We ran revTPSS on Ti₂MoVSi₄ (Pmmm) and found that its formation energy from the elements is -0.5 eV atom⁻¹.
We ran optB86b-vdW on TaWO₄ (P6̄m2) (under biaxial strain of +0.75% in the (0001) plane) and found that its near-Fermi-level density of states (DOS, window half-width ≈ 0.2 eV) is 0.497 states/eV per atom.
We ran r²SCAN+D3(BJ) on NbS₂ (P6₃/mmc) (keeping the NbSe₂ lattice) and found that its second-order elastic constant C33 is 8.75 GPa, its second-order elastic constant C44 is 5.85 GPa and its Hill-averaged Poisson ratio is 0.193.
We ran rev-vdW-DF2 on WMoSe2Te2 (P-6m2) (-1.2% biaxial strain in the (0001) plane) and found that its unit-cell parameter a is 3.377 Å, its lattice parameter c is 13.63 Å, its D_calc is 8.549 g cm⁻³, its ⟨d_NN⟩ is 2.635 Å, its smallest first-neighbour distance of tungsten is 2.715 Å and its distance from W to its farthest first-shell neighbor is 2.715 Å.
When MgAl2O4 (R3m) is calculated with MACE-MPA-0 (machine-learned potential), the formation energy from the elements is -3.1 eV atom⁻¹. In experiments on MgAl2O4 (spinel, Fd-3m), the formation enthalpy is -549.5 kcal/mol (298.15 K, activity-corrected Al-Mg melt equilibrium).
When Hf₂ZrNbN₄ (P2/m) is calculated with SevenNet-0 (machine-learned potential), the V/N is 12 Å³ per atom.
When HfWO₅ (Pmma) is calculated with GGA-PBEsol, the computed minimum direct energy gap is 0.168 eV.
We ran DFT-LDA on Au (Fm3̄m) and found that its near-Fermi-level density of states (DOS, window half-width ≈ 0.2 eV) is 0.279 states/eV per atom and its mean magnitude of the group velocity on the Fermi surface is 13.46 10⁵ m/s.
When Ca₂Hf₂SnCl₅ (Immm) is calculated with SCAN (remark: doubtful: it includes the strain energy of another functional's geometry), the formation energy from the elements is -1.5 eV atom⁻¹.
When Al₂Se₂Te (R3m) is calculated with r²SCAN+rVV10, the near-Fermi-level density of states (DOS, window half-width ≈ 0.2 eV) is 0.190 states/eV per atom.
We ran revPBE on Co₃PdFe₃ (R3) and found that its near-Fermi-level density of states (DOS, window half-width ≈ 0.2 eV) is 0.860 states/eV per atom, its near-E_F spin polarization is -67.00 % and its highest spin magnetic moment among all atomic sites is 2.796 Bohr magnetons.
We ran r²SCAN on LaPt₂Si₂ (P4/nmm) and found that its V/N is 18 Å³ per atom.
When inverse spinel Fe₃O₄ ((001) in-plane biaxial strain of +1.6%, no out-of-plane cell relaxation) is calculated with GGA-PBE, the magnetic moment per atom is 0.6 Bohr magnetons per atom. Experimentally, unstrained Fe3O4 (magnetite, Fd-3m) has a saturation moment per atom of 0.583 μB (saturation moment per formula unit).
We ran DFT-LDA on K₄PbTe₃ (I4/mcm) (keeping the Tl₄PbTe₃ lattice) and found that its computed minimum direct energy gap is 0.534 eV.
When Bi2RuFeO6 (R3) is calculated with GGA-PBEsol (remark: doubtful), the near-E_F spin polarization is 21.83 %.
We ran MACE-MPA-0+D3(BJ) (machine-learned potential) on In₄PAs₂Sb (P3m1) and found that its lowest Γ-point phonon frequency excluding acoustic modes (imaginary reported as negative) is 29.74 1/cm.